Al on Si's site next to N on Si's site in diamond cubic Si (Fd-3m) (charge -1, spin 1/2, about Cs symmetry, nucleus: Si with 4 Si at 2.35 to 2.36 Å, 3.75 Å from the atom with the most spin, mean of 2 alike) was studied in PBEsol on HSE06 geometries (remark: the isotropic part lacks core polarization), where its ²⁹Si isotropic hyperfine coupling constant equals -29.5 MHz and its anisotropic ²⁹Si hyperfine constant b (A∥ = a + 2b) equals -3.67 MHz.

Within DD-PBE0 on HSE06 geometries, a pair made of a gallium-for-silicon substitution and a nitrogen-for-oxygen substitution in low quartz (SiO₂) (charge 0, spin 1, about C1 symmetry, nucleus: Si with 3 O at 1.59 Å and 1 N at 1.77 Å, 1.77 Å from the atom with the most spin) (remark: the isotropic part lacks core polarization) is found to have a ²⁹Si isotropic hyperfine coupling constant of 28.6 MHz and an anisotropic ²⁹Si hyperfine constant b (A∥ = a + 2b) of -0.80 MHz.

Within HSE06, Si on C's site next to interstitial H in 4H-SiC (P63mc) (4H polytype, charge 0, spin 1/2, on the hexagonal site of C, about Cs symmetry, nucleus: Si with 1 H at 1.84 Å, 3 C at 1.87 to 1.88 Å and 1 Si at 2.18 Å, 1.84 Å from the atom with the most spin) (remark: this charge is never the stable one; the isotropic part lacks core polarization) is found to have a ²⁹Si isotropic hyperfine coupling constant of -118 MHz and an anisotropic ²⁹Si hyperfine constant b (A∥ = a + 2b) of -11.7 MHz.

A vacancy of Si in HfSiO4 (I41/amd) (charge -2, spin 1, about C2 symmetry, nucleus: Si with 4 O at 1.62 to 1.63 Å, 3.73 Å from the atom with the most spin, mean of 2 alike) was studied in r2SCAN on HSE06 geometries (remark: this charge is never the stable one; the isotropic part lacks core polarization), where its ²⁹Si isotropic hyperfine coupling constant equals -13.6 MHz and its anisotropic ²⁹Si hyperfine constant b (A∥ = a + 2b) equals -1.48 MHz.

A pair made of an aluminum-for-silicon substitution and a carbon-for-silicon substitution in β-Si₃N₄ (charge 0, spin 1/2, about C1 symmetry, nucleus: Si with 4 N at 1.71 to 1.75 Å, 3.32 Å from the atom with the most spin) was studied in r2SCAN on HSE06 geometries (remark: the isotropic part lacks core polarization), where its ²⁹Si isotropic hyperfine coupling constant equals 6.87 MHz and its anisotropic ²⁹Si hyperfine constant b (A∥ = a + 2b) equals -0.66 MHz.

A copper-for-silicon substitution in sinoite (Si₂N₂O) (charge +1, spin 2, about C1 symmetry, nucleus: Si with 1 O at 1.61 Å and 3 N at 1.70 to 1.76 Å, 3.0 Å from the atom with the most spin) was studied in DD-PBE0 on HSE06 geometries (remark: the isotropic part lacks core polarization), where its ²⁹Si isotropic hyperfine coupling constant equals 8.26 MHz and its anisotropic ²⁹Si hyperfine constant b (A∥ = a + 2b) equals 0.17 MHz.

A pair made of a vacancy on the germanium sublattice and the fluorine interstitial in zinc-blende Si₀.₅Ge₀.₅ (an ordered alloy, charge -1, spin 1, about Cs symmetry, nucleus: Si with 4 Ge at 2.39 to 2.40 Å, 2.39 Å from the atom with the most spin, mean of 2 alike) was studied in PBEsol on HSE06 geometries (remark: the isotropic part lacks core polarization), where its ²⁹Si isotropic hyperfine coupling constant equals -5.07 MHz and its anisotropic ²⁹Si hyperfine constant b (A∥ = a + 2b) equals -1.20 MHz.